Calculated properties

BiInSe2 [#166]; optB86b-vdW (remark: doubtful: it includes the strain energy of another functional's geometry); formation energy: -0.40 eV per atom
Cs3K2AgSb2 [R-3m]; r²SCAN; V/N: 41.8 Å^3/atom
AlCuPt [#164], neutral vacancy on the Al sublattice (VAl), 36-atom host supercell; EV93; near-Fermi-level density of states (DOS, window half-width ≈ 0.4 eV): 0.348 states/eV per atom
NiCoAs [#189], neutral H at an interstitial site (H(i)), 27-site supercell, all Δμ = 0 relative to the elemental phases; PBEsol; defect formation energy: 0.41 eV
Mo3Ti4 [#8], (010)-oriented surface, 4.7 Å slab; HSE06; WF: 3.46 eV
GaV8C4 [#2], neutral vacancy on the C sublattice (v(C)) (site 2 of 2), 26-atom host supercell; r²SCAN; mean radial displacement of the defect's first coordination shell (positive outward): 0.002 Å; largest host-atom relaxation distance: 0.087 Å
Ba2Mg2As2O [I4/mmm]; HSE06; V/N: 23.6 Å^3/atom
Cu4Pd5 [#139]; HSE06 (remark: doubtful: it includes the strain energy of another functional's geometry); formation energy: -0.16 eV per atom
In2NiPt3La2 [#156], (11-20)-oriented surface, 11.4 Å slab; optB88-vdW; near-Fermi-level density of states (DOS, window half-width ≈ 0.2 eV): 0.502 states/eV per atom
Ba3La2Y2O9 [R3]; r²SCAN; directional harmonic mean hole mass ⟨1/m_h*⟩⁻¹: 1.368 m0; alloy formation enthalpy from the R3 parent compounds Ba3Y4O9 and Ba3La4O9: -5.739 meV atom⁻¹
Pd4LaGe2 [#136], Al at the Ge position (AlGe), 1 out of 8; HSE06; substitution energy E_sub: -0.23 eV
MgLaPd [P-62m], (10-10) surface, 13.2 Å film; HSE06; theoretical energy gap: 0.00 eV
Mo4NiCuAl10 [Pmmm], neutral Al vacancy (next to 6 Al, 2 Cu and 4 Mo), 32-atom cell, from the pure elements; r²SCAN; defect formation energy: 3.08 eV
Ag2Zr [#139], (100)-oriented surface, 3.5 Å slab; HSEsol (remark: doubtful: it includes the strain energy of another functional's geometry); specific surface energy: 1.76 J/m2
Nb3S4 [#176], Te at the S position (TeS) (6-fold site), 1 out of 16; r²SCAN; lattice parameter a: 9.742 Å; unit cell dimension c: 3.443 Å; ⟨d_NN⟩ (dopant site, 6-fold coordination): 2.786 Å; lattice volume change on a per-atom basis: 3.754 %
PtRh2Fe [#123], neutral vacancy on the Pt sublattice (VPt), 32-site supercell, all Δμ = 0 relative to the elemental phases; r²SCAN; defect formation energy: 2.67 eV